Simulation summary

Crystal, Space group, Case, Method, Remark, Result
amorphous InGaZnO4 (cooled at 3 K/ps), -, "O atom (bonded to 1 In, 1 Ga and 2 Zn; 2.83 Å from the defect) at an O vacancy with one H 2.2 Å away (charge -1; as H on metal; the missing O was bonded to 1 In, 1 Ga and 2 Zn; the metals nearest to the vacant site are Ga at 1.7 Å, Zn at 1.8 Å, Zn at 2.3 Å, In at 2.4 Å and Zn at 2.9 Å)", r2SCAN, "such values missed their lab check; a learned potential made the glass; metals trap two of the electrons, and in HSE06 such forms are almost never as stable as charge +1; the sign means little, as η is near 1", ¹⁷O quadrupole coupling constant (C_Q) -1.39 MHz; EFG tensor asymmetry 0.94
low quartz (SiO₂), -, "nearest-neighbor C_Si–V_Si pair, lowest-energy configuration for each charge state", HSE06, depends on the cell's size; not checked against measurements, "relaxation volume ΔV_rel of the 0 charge state -44.7 Å³; dE_f/dε for biaxial strain in the (001) plane, tension positive, q = 0 29 meV/%; dE_f/dε for uniaxial stress ∥ [100] (ε > 0 in tension, q = 0, min. over orientations) -64 meV/%; strain derivative of the defect formation energy for uniaxial stress along [100] (tensile strain positive), charge state 0, maximum over defect orientations 165 meV/%"
free-standing hexagonal BN monolayer with one N atom replaced by Ag, -, -, HSE06, not checked against measurements, formation energy when neutral (from fcc Ag and N2 gas) 8.63 eV
Si on Ga's site near the interface of SiO2 on the polar faces of GaN, -, "3.3 Å into the GaN from interface 1, the Ga face, (0001), of GaN against SiO2, at a site bonded to 4 N", HSE06, one site in one model; one charge is only metastable; this method missed its lab check, "Et − Ev (0/-1), GaN 3.60 eV; conduction band minimum of GaN minus the (0/-1) charge transition level -0.39 eV; (0/-1) charge transition level above the a-SiO₂ VBM 4.62 eV; thermodynamic transition level (0/-1), energy below the conduction band minimum of amorphous SiO₂ 2.85 eV"
"the aqueous conversion of [Ga(C7H6N2)(OH)(H2O)4]²⁺ (octahedral, singlet, ligand bound by 1 ring N, protonated at ring N) to [Ga(C7H6N2)(OH)(H2O)3]²⁺ (trigonal bipyramidal, singlet, ligand bound by 1 ring N, protonated at ring N)", -, "balanced by liquid water; ligand, in any protonation state: benzimidazole", PBE0-D3(BJ)/SMD//B3LYP-D4 with no outer waters, not checked against measurements, "standard Gibbs energy change (ΔG°, 25 °C) 4.5 kJ mol⁻¹"
a-GaZnO (Ga:Zn = 1:1), -, "Ga atom (neighbours O at 1.83, 1.85, 1.86 and 1.88 Å; nearest metal Ga at 3.02 Å; 4.72 Å from the defect) at an O vacancy holding one H (charge 0; as H on metal; the missing O was bonded to 2 Ga and 2 Zn; nearest metals Zn at 1.8 Å, Ga at 2.1 Å, Zn at 2.6 Å, Ga at 2.8 Å and Zn at 3.1 Å)", LAK on r2SCAN geometries, not checked against measurements; a learned potential made the glass; it may ionize in a larger cell; the isotropic part lacks core polarization; this form is never the stable one in HSE06, isotropic hyperfine coupling a_iso of gallium-69 89.0 MHz; smallest-magnitude principal value of the ⁶⁹Ga hyperfine tensor 87.0 MHz; ⁶⁹Ga HFC tensor principal value of intermediate magnitude 88.0 MHz; principal value of A(⁶⁹Ga) with the largest magnitude 92.0 MHz
polar Pca2₁ phase of HfO₂ with 6.25 cat.% Mg and compensating vacancies on 3.12% of O sites, -, "ε = +2% (biaxial), (111) film, Hf₃₀Mg₂O₆₂ SQS supercell, uniform P reversal, spacer and polar layers trading places", r2SCAN, not checked against measurements, "total energy change on polarization reversal with the dopant configuration frozen 24.8 meV per formula unit; spontaneous polarisation along c, taken as half the switched charge 40.3 μC/cm²"
wurtzite ZnO co-doped with Li (4.17% of cation sites) and Al (4.17% of cation sites), -, "cell relaxed to zero stress, single Zn₄₄Li₂Al₂O₄₈ SQS, all units switched together via the layered hexagonal phase", LDA, the same calculation in r2SCAN+rVV10 missed its lab check; real films switch at far lower fields, "Ec (intrinsic, max. path slope, forward) 19.4 MV/cm; theoretical intrinsic coercivity from the steepest slope of the polarization-reversal path, backward 18.9 MV/cm"
monoclinic HfO₂, -, "nearest-neighbor La_Hf–Zr_Hf pair, charge 0, spin 1/2, about C1 symmetry, nucleus: Zr with 7 O at 1.97 to 2.27 Å, part of the defect, 3.89 Å from the atom with the most spin", HSE06, -, ⁹¹Zr quadrupole coupling constant CQ 31.1 MHz; asymmetry parameter of the electric-field-gradient (EFG) tensor 0.73; site spin magnetisation (Voronoi-cell integration) 0.000 electrons
t-PbZr₀.₅Ti₀.₅O₃(001) (space group P4mm) between Co-terminated CoAl(001) electrodes in short circuit, -, "17 cation planes thick, ending in (Zr,Ti)O2, ordered alloy, CsCl-type CoAl strained to fit the film, abrupt single-domain model", PBEsol on r2SCAN+rVV10 geometries, "the same calculation in r2SCAN+rVV10 missed its lab check; sensitive to spin; a band edge is near the Fermi level in r2SCAN+rVV10, so carriers may spill into the film; includes any change in the interface's bonding", change in electron Schottky barrier height on polarization reversal (P away from minus toward the electrode) 1.13 eV
bare anatase-TiO₂(101), -, "band of the Mo-O stretch of O bonded to Mo and two Ti (one mode per cell) at the reacting site before the step MoO2Cl* → MoO2* + Cl* (earlier: MoO2Cl2 dissociates at its bond to Cl), slab model with a cell area of 1.2 nm²", r2SCAN+rVV10, not checked against measurements, out-of-plane IR intensity per cell 69 km/mol
amorphous In-Ga-Zn-O (In:Ga:Zn = 3:1:2), -, "Ga atom (bonded to 4 O; 3.74 Å from the defect) at an O vacancy with one H 2.0 Å away (charge -1; as H on metal; the missing O was bonded to 3 In; the metals nearest to the vacant site are In at 1.7 Å, In at 1.7 Å, In at 2.2 Å, Ga at 3.6 Å and Ga at 3.6 Å)", HSE06 on r2SCAN geometries, "such values missed their lab check; a learned potential made the glass; metals trap two of the electrons, and in HSE06 such forms are almost never as stable as charge +1; the sign means little, as η is near 1", ⁷¹Ga QCC (C_Q) 11.9 MHz
β-Ga₂O₃, C2/m, "nearest-neighbor S_O–V_Ga pair, charge 0, spin 1/2, on the Ga site with 4 O at a mean 1.84 Å and the O site with 3 Ga at a mean 1.87 Å, about C1 symmetry, nucleus: O with 3 Ga at 1.83 to 1.99 Å, 3.14 Å from the atom with the most spin", DD-PBE0 on HSE06 geometries, "a lower, rearranged state exists", isotropic hyperfine interaction with the oxygen-17 nucleus -4.85 MHz; electron–nuclear dipolar coupling constant T for ¹⁷O (A∥ = A_iso + 2T) -3.77 MHz; nuclear quadrupole coupling constant of ¹⁷O 5.21 MHz; site spin magnetisation (Voronoi-cell integration) 0.022 electrons
the reaction Ni(PF3)2* → Ni(PF3)* + PF3* on Ni/Si-terminated NiSi(010) (axes b < a < c), -, -, rev-vdW-DF2, -, Ni-P bond length in the transition state (breaking bond) 2.21 Å; TS imaginary mode frequency with a frozen slab (absolute value) 50 cm⁻¹; net QTAIM charge on the adsorbate in the transition state -0.24 e; ZPE difference between transition state and initial state -0.02 eV
GaP, F4̄3m, "Ni interstitial at the P-core Lomer dislocation, Burgers vector 1/2⟨110⟩, line along ⟨110⟩, glide plane (001), core structure: 5/7 ring, one defect per 15.4 Å of line", r2SCAN, this method missed its lab check in Si; the crystal between the cell's cores is strongly sheared, "defect–dislocation interaction energy, attraction counted as positive, Fermi energy 0.34 eV above the valence band edge 0.60 eV; defect–dislocation interaction energy, attraction counted as positive, Fermi energy 1.14 eV above the valence band edge 0.94 eV"
gas-phase abstraction from NbF₅ by GeH₃ to form NbF₄ and GeH₃F, -, -, transition-state theory with Eckart tunneling on r2SCAN-D4//ωB97X-D3(BJ), not checked against measurements, base-10 logarithm of the limiting high-pressure rate constant k∞ in cm³ molecule⁻¹ s⁻¹ at 100 °C -15.1; base-10 logarithm of the limiting high-pressure rate constant k∞ in cm³ molecule⁻¹ s⁻¹ at 200 °C -14.7; base-10 logarithm of the limiting high-pressure rate constant k∞ in cm³ molecule⁻¹ s⁻¹ at 300 °C -14.5; base-10 logarithm of the limiting high-pressure rate constant k∞ in cm³ molecule⁻¹ s⁻¹ at 400 °C -14.3
rutile GeO₂, P4₂/mnm, "Fe_Ge center, charge 0, spin 1, about D2h symmetry, nucleus: O with 1 Fe at 1.88 Å and 2 Ge at 1.89 Å, 1.88 Å from the atom with the most spin, mean of 2 alike", r2SCAN on HSE06 geometries, in a test radical the isotropic part was over 25% off the all-electron value, isotropic hyperfine interaction with the oxygen-17 nucleus -1.70 MHz; electron–nuclear dipolar coupling constant T for ¹⁷O (A∥ = A_iso + 2T) -3.58 MHz
gaseous NbO, -, name: niobium monoxide, binary-encounter-Bethe (BEB) theory on G0W0 levels//ωB97X-D3(BJ), not checked against measurements, total EI cross section (8 eV) 0.214 Å²; total EI cross section (10 eV) 1.08 Å²; total EI cross section (12 eV) 1.83 Å²; total EI cross section (15 eV) 3.17 Å²; total EI cross section (20 eV) 4.83 Å²; total EI cross section (30 eV) 6.59 Å²
AlN(101̄0) with all Al on-top sites singly occupied by NH₂ and all N on-top sites by H, -, "band of the antisymmetric Al-N stretch of NH bonded to three Al (one mode per cell) at the reacting site after the step N-H* + Hf(NEtMe)4 → N-Hf(NEtMe)3* + HNEtMe, slab model with a cell area of 0.9 nm²", rev-vdW-DF2, not checked against measurements; the product may have lower forms, out-of-plane IR intensity per cell 1.1 km/mol
single gold adatom on bare WC(0001) ending in W, -, -, rev-vdW-DF2, the same calculation in r2SCAN+rVV10 missed its lab check on metal adatoms, atomic adsorption energy with respect to the isolated atom (negative means binding) -3.766 eV
nitrogen on the oxygen site near the interface of a-Al₂O₃ on a-InGa₃Zn₂O₈, -, "in the amorphous InGa₃Zn₂O₈, 0.2 Å away from interface 1", HISS, one site in one model; a nearby site is lower; a lower state of another sort isn't counted; includes a wider rearrangement of the stack; the same calculation in HSE06 missed its lab check, (+3/+2) charge transition level above the a-InGa₃Zn₂O₈ VBM 2.27 eV
O diffusion along the coincidence interface of Ir(111) with O-terminated α-quartz SiO2(0001), -, "13:4 coincidence cell, rotation angle 13.9°, SiO₂ strained by -0.4% and -0.4%", PBEsol, "the same calculation in r2SCAN missed its lab check; an idealized interface; metastable, as the host can rebuild around the defect; may depend on the cell's width", "diffusion activation energy along [1̄01], including any defect formation 1.17 eV; diffusion activation energy along [12̄1], including any defect formation 1.17 eV; activation energy difference relative to bulk diffusion, along the easiest direction -1.48 eV; lowest grain-boundary diffusion activation energy relative to bulk, including the segregation energy -4.53 eV"
adjacent substitutional niobium (on the molybdenum site) and carbon (on the sulfur site) in free-standing monolayer 2H-MoS₂, -, -, r2SCAN+rVV10, such values missed their lab check, (-/2-) double acceptor level above the valence band 2.27 eV; (-/2-) double acceptor level below the conduction band -0.51 eV; vacuum-referenced (-1/-2) charge transition level -3.89 eV
an extra Rh atom in amorphous GeSe, -, "charge +1, mean over cells", PBEsol on r2SCAN geometries, not checked against measurements; a learned potential made the glass; a saddle is unconfirmed; charge or spin leaves the guest in some cells, migration barrier over 10 Å from the lowest-energy site 2.00 eV